At the PBEsol + spin-orbit coupling level, Ag3Sn in I4/mmm shows a room-temperature resistivity of 9.7 μΩ·cm. Experiment gives Ag3Sn (Cu3Ti type (oP8), Pmmn) a resistivity of 12.5 μΩ cm.
At the PBEsol + spin-orbit coupling level, FeSi-type SbZr shows a room-temperature resistivity of 21.0 μΩ·cm.
At the r2SCAN meta-GGA level, Ge6Ho2Ni in Amm2 shows a room-temperature resistivity of 39.0 μΩ·cm.
According to r2SCAN meta-GGA, ErPtSn in P-62m has a room-temperature resistivity of 30.0 μΩ·cm.
According to r2SCAN meta-GGA, CsCl-type RuSc has a room-temperature resistivity of 6.6 μΩ·cm.
According to PBEsol + spin-orbit coupling, Ni4ScSn in F-43m has a room-temperature resistivity of 60.0 μΩ·cm.
At the r2SCAN meta-GGA level, CaRh2 in Fd-3m shows a room-temperature resistivity of 75.0 μΩ·cm.
According to r2SCAN meta-GGA, Ge2InLa2 in P4/mbm has a room-temperature resistivity of 63.0 μΩ·cm.
According to r2SCAN meta-GGA, C3Zr4 in C2/m has a room-temperature resistivity of 30.0 μΩ·cm. Experimentally, ZrC0.75 (alloy, Fm-3m) has a resistivity of 130.2 μΩ cm (polycrystal, 298 K, pressed and sintered).
At the r2SCAN meta-GGA level, Pd7Ga3 in C2/m shows a room-temperature resistivity of 20.0 μΩ·cm.
At the r2SCAN meta-GGA level, CNTi2 in R-3m shows a room-temperature resistivity of 13.0 μΩ·cm.
At the r2SCAN meta-GGA level, IrPSr in P213 shows a room-temperature resistivity of 41.0 μΩ·cm.
According to r2SCAN meta-GGA, dinickel silicide in Pmmn has a room-temperature resistivity of 12.0 μΩ·cm. As measured, Ni2Si (orthorhombic, Pnma) has a resistivity of 25 μΩ cm (approximate).
At the PBEsol + spin-orbit coupling level, LaOsSi3 in I4mm shows a room-temperature resistivity of 31.0 μΩ·cm.
At the r2SCAN meta-GGA level, Ag2Si2Y in I4/mmm shows a room-temperature resistivity of 12.0 μΩ·cm.
According to PBEsol + spin-orbit coupling, CaGe3Ir in I4mm has a room-temperature resistivity of 33.0 μΩ·cm.
According to r2SCAN meta-GGA, TbNi4Si in Cmmm has a room-temperature resistivity of 15.0 μΩ·cm.
According to r2SCAN meta-GGA, IrSi2Zr2 in P4/mbm has a room-temperature resistivity of 78.0 μΩ·cm.
At the PBEsol + spin-orbit coupling level, Ta4NiP in P4/mcc shows a room-temperature resistivity of 80.0 μΩ·cm.
According to r2SCAN meta-GGA, Au4Mg2YZr in P4/mmm has a room-temperature resistivity of 25.0 μΩ·cm.
At the r2SCAN meta-GGA level, SnYZn in P63/mmc shows a room-temperature resistivity of 32.0 μΩ·cm.
According to PBEsol + spin-orbit coupling, SnSr in Cmcm has a room-temperature resistivity of 44.0 μΩ·cm.
According to PBEsol + spin-orbit coupling, CuPt2Sr2 in Immm has a room-temperature resistivity of 17.0 μΩ·cm.
At the r2SCAN meta-GGA level, Sr4Rh in Cmce shows a room-temperature resistivity of 22.0 μΩ·cm.
According to r2SCAN meta-GGA, CuHoSb2 in P4/nmm has a room-temperature resistivity of 20.0 μΩ·cm.
At the PBEsol + spin-orbit coupling level, InLi2Pt in F-43m shows a room-temperature resistivity of 9.5 μΩ·cm.
At the r2SCAN meta-GGA level, AsCu3S4 in P-43m shows a room-temperature resistivity of 72.0 μΩ·cm.
According to r2SCAN meta-GGA, ω-Zr in P6/mmm has a room-temperature resistivity of 41.0 μΩ·cm. Experiment gives Zr (hcp, P63/mmc) a resistivity of 41.7 μΩ cm (298 K).
According to DFT (PBEsol), face-centered cubic nickel has a room-temperature resistivity of 1.7 μΩ·cm. In experiments on it, the resistivity is 6.9 μΩ cm (bulk).
According to DFT (PBEsol), Ga5Mn2 in P4/mbm has a room-temperature resistivity of 35.0 μΩ·cm.
According to r2SCAN meta-GGA, CuOTi3 in Cmcm has a room-temperature resistivity of 89.0 μΩ·cm.
At the r2SCAN meta-GGA level, C2OZr3 in C2/m shows a room-temperature resistivity of 18.0 μΩ·cm.